Computed values

optB88-vdW//rev-vdW-DF2 predicts that the reaction Ir(C2H4)2(Cp)* → Ir(cyclo[CCHCHCHCH])(C2H4)2* + H* on Ir(211) precovered with 1.6 (Cp) per nm² (simulation cell of 1.82 nm² in the surface plane) (remark: the same calculation in rev-vdW-DF2 missed its lab check on clean surfaces' barriers; an adsorbate's ring lies on the surface, and has nearly left its metal) has a transition-state energy relative to the adsorbed reactant of 0.63 eV.
optB88-vdW//rev-vdW-DF2 predicts that the reaction Ni(CH2CHCH)(Cp)* → Ni(Cp)* + CH2CHCH* on Ni/Si-terminated NiSi(010) (axes b < a < c) (remark: the same calculation in rev-vdW-DF2 missed its lab check; an adsorbate's ring lies on the surface, and has nearly left its metal) has a transition-state energy relative to the adsorbed reactant of 0.59 eV.
RPBE//rev-vdW-DF2 gives the reaction NiCp(NO)* → Ni(NO)* + (Cp)* on Al/Ni-terminated NiAl(110) precovered with 22.4 Ni per nm² (simulation cell of 0.94 nm² in the surface plane) (remark: the surface itself rearranges; the layer rearranges into a higher form than its reference, and a lower one may exist; an adsorbed state may be short-lived; only an estimate, as no saddle converged) a transition-state energy relative to the adsorbed reactant of 0.69 eV.
optB88-vdW//rev-vdW-DF2 gives the reaction HCOOH* → HCO* + OH* on Mo(110) precovered with 2.3 (EtCp) per nm² (1.75 nm² cell) (remark: the same calculation in rev-vdW-DF2 missed its lab check on clean surfaces' barriers) a transition-state energy relative to the adsorbed reactant of 0.42 eV and an activation energy of the reverse reaction from the separately adsorbed products of 1.73 eV.
rev-vdW-DF2 gives (CH3)2NNH2* → CH3N(CH2)NH2* + H* on Rh(111) precovered with 3.0 PF3/nm² (simulation cell of 1.01 nm² in the surface plane) (remark: this method missed its lab check on clean surfaces' barriers; the barrier may be too high, as the path starts above the reactants' lowest state; the layer rearranges into a higher form than its reference, and a lower one may exist) a transition-state energy relative to the adsorbed reactant of 1.10 eV and a ΔE_a,app (covered − clean), with gas-phase reference states of 0.09 eV.
optB88-vdW//rev-vdW-DF2 predicts that the reaction Ru(PhEt)(chd)* → Ru(chd)* + PhEt* on Ru(0001) precovered with 3.8 NH per nm² (1.59 nm² cell, PhEt: ethylbenzene, chd: 1,3-cyclohexadiene) (remark: the same calculation in rev-vdW-DF2 missed its lab check on clean surfaces' barriers) has a transition-state energy relative to the adsorbed reactant of 1.14 eV.
rev-vdW-DF2 gives the dissociation of adsorbed CH2NC(CH3)NCH into adsorbed CHNC(CH3)NCH and H on the Al/Ru-terminated RuAl(110) surface (remark: this method missed its lab check) a transition-state energy relative to the adsorbed reactant of 0.22 eV.
r2SCAN+rVV10//rev-vdW-DF2 gives the dissociation of adsorbed MoCl4 into adsorbed MoCl3 and Cl on the I-covered, Si-terminated Mo3Si(110) surface (5.9 I nm⁻²) (simulation cell of 1.35 nm² in the surface plane) (remark: the same calculation in rev-vdW-DF2 missed its lab check on clean surfaces' barriers) a transition-state energy relative to the adsorbed reactant of 0.93 eV and an apparent activation energy relative to the gas-phase reactant of 0.49 eV.
RPBE//rev-vdW-DF2 gives the reaction SiH3CH3* → CH3* + SiH3* on Si-terminated CoSi2(111) precovered with 1.8 PF3 per nm² (1.12 nm² cell) (remark: the reactant is unbound in this method, so this means little) a transition-state energy relative to the adsorbed reactant of 1.91 eV.
r2SCAN+rVV10//rev-vdW-DF2 gives the reaction Al(C2H5)3* → Al(C2H5)2* + C2H5* on Al/Sc-terminated Al3Sc(111) precovered with 2.5 Me-amd per nm² (2.03 nm² cell, Me-amd: N,N'-dimethylacetamidinate) (remark: the same calculation in rev-vdW-DF2 missed its lab check on clean surfaces' barriers; the layer rearranges into a higher form than its reference, and a lower one may exist) a transition-state energy relative to the adsorbed reactant of 0.80 eV and an apparent activation energy relative to the gas-phase reactant of 0.00 eV.
optB88-vdW//rev-vdW-DF2 gives the reaction Al(CH3)3Cl* → Al(CH3)3* + Cl* on Al-terminated Ni2Al3(10-11) (remark: the same calculation in rev-vdW-DF2 missed its lab check; the saddle has no imaginary mode on a rigid slab; an earlier saddle may be higher) a transition-state energy relative to the adsorbed reactant of 0.23 eV.
optB88-vdW//rev-vdW-DF2 predicts that the reaction Co(Me-amd)2* → Co(Me-amd)* + Me-amd* on Co/Si-terminated CoSi(100) precovered with 14.1 Si per nm² (1.56 nm² cell, Me-amd: N,N'-dimethylacetamidinate) (remark: the same calculation in rev-vdW-DF2 missed its lab check on clean surfaces' barriers; the surface itself rearranges; the barrier may be far too high, as the path may not begin at the reactant's lowest pose; the saddle is mainly another motion than the bond's breaking; DFT didn't follow the whole path) has a transition-state energy relative to the adsorbed reactant of 1.26 eV.
optB88-vdW//rev-vdW-DF2 predicts that CHNH* → HCN* + H*, Al/Cu-terminated θ-CuAl2(101) (remark: the same calculation in rev-vdW-DF2 missed its lab check) has a transition-state energy relative to the adsorbed reactant of 1.32 eV.
RPBE//rev-vdW-DF2 predicts that transfer of C6H6 from adsorbed W(C6H6) to the W(110) surface, leaving a W adatom (remark: an adsorbate's ring lies on the surface, and has nearly left its metal) has a transition-state energy relative to the adsorbed reactant of 0.36 eV.
RPBE//rev-vdW-DF2 gives the reaction Hf(N(CH3)2)2Cp(NH)* → Hf(N(CH3)2)Cp(NH)* + N(CH3)2* on Hf/N-terminated HfN(100) a transition-state energy relative to the adsorbed reactant of 0.44 eV.
r2SCAN+rVV10//rev-vdW-DF2 gives the reaction Si3H8* → SiH3SiH2* + SiH3* on Si-terminated NbSi2(10-12) precovered with 13.7 Si per nm² (1.53 nm² cell) (remark: the same calculation in rev-vdW-DF2 missed its lab check on clean surfaces' barriers; the layer has a lower arrangement that the search missed) a transition-state energy relative to the adsorbed reactant of 0.83 eV, an activation energy of the reverse reaction from the separately adsorbed products of 2.09 eV and an apparent activation energy relative to the gas-phase reactant of 0.28 eV.
r2SCAN+rVV10//rev-vdW-DF2 predicts that breakdown of CHCHCCHCHC already adsorbed on platinum (111) into CHCCHCHC* and CH* (remark: the same calculation in rev-vdW-DF2 missed its lab check) has a transition-state energy relative to the adsorbed reactant of 0.95 eV.
rev-vdW-DF2 predicts that the reaction ScCp3* → ScCp2* + (Cp)* on Sc/Si-terminated ScSi(010) (axes c < a < b) (remark: this method missed its lab check; an adsorbate's ring lies on the surface, and has nearly left its metal; only an estimate, as no saddle converged) has a transition-state energy relative to the adsorbed reactant of 0.04 eV.
r2SCAN+rVV10//rev-vdW-DF2 gives the reaction Ti(N(CH3)2)3(Cp)* → Ti(N(CH3)2)3* + (Cp)* on Si-terminated C49-TiSi2(021) (axes a < c < b) (remark: the same calculation in rev-vdW-DF2 missed its lab check; only an estimate, as no saddle converged) a transition-state energy relative to the adsorbed reactant of 0.86 eV and an apparent activation energy relative to the gas-phase reactant of -0.54 eV.
rev-vdW-DF2 gives the reaction CH3CNCH3* → CH3NCCH2* + H* on Al/Cu-terminated η2-CuAl(001) (axes b < c < a) (remark: this method missed its lab check) a transition-state energy relative to the adsorbed reactant of 1.11 eV.
rev-vdW-DF2 predicts that the reaction IrCl(CO)3* → IrCl(CO)2* + CO* on Si-terminated IrSi(011) (axes b < a < c) precovered with 7.6 CH3 per nm² (simulation cell of 1.57 nm² in the surface plane) (remark: this method missed its lab check on clean surfaces' barriers; an adsorbed state may be short-lived; the layer rearranges into a higher form than its reference, and a lower one may exist) has a transition-state energy relative to the adsorbed reactant of 0.72 eV.
r2SCAN+rVV10//rev-vdW-DF2 predicts that the AlHBr2* → AlHBr* + Br* step on Al-terminated D0₂₃-ZrAl3(110) (remark: the same calculation in rev-vdW-DF2 missed its lab check) has a transition-state energy relative to the adsorbed reactant of 0.28 eV and an apparent activation energy relative to the gas-phase reactant of -2.24 eV.